Compound  Symmetry  Case  Method  net magnetization [μB/atom]
tetragonal Au4CoRu4  I4/mmm  -3.6% (100) biaxial strain  DFT-PBEsol  0.32
H6NiO3F3  R3m  -  AM05  0.08